r2SCAN gives Cs2K2PdPtC4 (P41212) a density of 4.35 g/cm³, an energy above competing phases of 32 meV/atom and a cohesive energy of 4.42 eV/atom.
r2SCAN predicts that alpha-LiMgP has a density of 1.92 g/cm³, an energy above competing phases of -89 meV/atom and a cohesive energy of 3.13 eV/atom.
r2SCAN predicts that monoclinic bismuth iodate sulfate (Bi(IO₃)(SO₄)) (P2₁/c) has a density of 5.56 g/cm³, an energy above competing phases of 32 meV/atom and a cohesive energy of 3.67 eV/atom.
r2SCAN gives Li2ZnNi2TiO6 (C2/m) a density of 5.28 g/cm³, an energy above competing phases of 46 meV/atom and a cohesive energy of 5.02 eV/atom.
revTPSS predicts that tetragonal LaSr₂ (P4/nmm) has a density of 3.69 g/cm³ and a states at Fermi level of 1.39 per eV per atom.
r2SCAN predicts that hexagonal Al₆Ca₃LiO₁₂ (P6₃mc) has a density of 2.12 g/cm³, an energy above competing phases of 120 meV/atom, a cohesive energy of 5.97 eV/atom and a states at Fermi level of 0.03 per eV per atom.
PBEsol gives Y6Al2O (Fm-3m) a density of 4.74 g/cm³, an energy above competing phases of 60 meV/atom and a states at Fermi level of 0.63 per eV per atom.
r2SCAN+U gives Y2Cu12MgO16 (Fm-3) a density of 6.06 g/cm³ and an energy above competing phases of 96 meV/atom.
r2SCAN gives orthorhombic GeMg₃Se₄ (Cmmm) a density of 4.53 g/cm³, an energy above competing phases of 70 meV/atom and a cohesive energy of 3.49 eV/atom.
r2SCAN predicts that tetragonal MoSi₂V₅ (P4̄m2) has a density of 6.46 g/cm³, an energy above competing phases of 2 meV/atom, a cohesive energy of 5.30 eV/atom and a states at Fermi level of 1.12 per eV per atom.
r2SCAN+rVV10 predicts that tetragonal O₅S₂Sn₂Y₂ (I4/mmm) has a density of 5.24 g/cm³, an energy above competing phases of 155 meV/atom and a cohesive energy of 5.64 eV/atom.
r2SCAN predicts that orthorhombic B₂CoMn (Pmn2₁) has a density of 7.02 g/cm³, an energy above competing phases of 43 meV/atom, a cohesive energy of 5.42 eV/atom and a states at Fermi level of 0.27 per eV per atom.